First-principles data

With r²SCAN ΔSCF, we obtain for an O atom (neighbours Zn at 1.88 Å (which has 4 O), In at 2.15 Å (5 O), In at 2.21 Å (6 O), In at 2.49 Å (6 O)) in a-InGaZnO₄ (cooling rate 270 K/ps) (quenched structure 4, no defects) (remark: not checked against measurements; a learned potential made the glass) a core-electron binding energy shift ΔCEBE of O 1s from the O mean in the defect-free film of -0.41 eV.